- BeCd$_4$S$_5$ (space group I-4): mTASK hole mass (harmonic mean over directions) 0.492 m_e
- CrPO$_5$ (space group Cc): GW (G₀W₀@r²SCAN) computed widest gap near the Fermi level 3.151 eV, computed gap between filled and empty levels 3.151 eV